At the r2SCAN+U level, RhNiPr₂O₆ in P2₁/c, #14 (remark: 4f moments left out) shows a magnetic moment of 0.00 μB per atom.